Crystal & Case & Method & Remark & Fermi level above the amorphous InGaZnO4 VBM at which charge states +1 and 0 have equal formation energy [eV] \\
\hline
an O vacancy with added NH near the interface of amorphous SiO2 on amorphous InGaZnO4 (model 2) & 3.2 Å into the amorphous InGaZnO4 from interface 1 & hybrid DFT (HSE06) & one site in one model; a metastable level; the glass itself may hold the carrier; the passivant doesn't stay bonded at the defect; includes a wider rearrangement of the stack; this method missed its lab check & 0.85 \\